First-principles data

r2SCAN predicts that BaO2 in No. 62 has a wavenumber of the most intense infrared band of 138 cm-1, an integrated molar absorption coefficient of the strongest IR band of 210 km/mol, a total intensity of the IR-active modes of 930 km/mol and a maximum polar LO phonon wavenumber of 931 cm-1.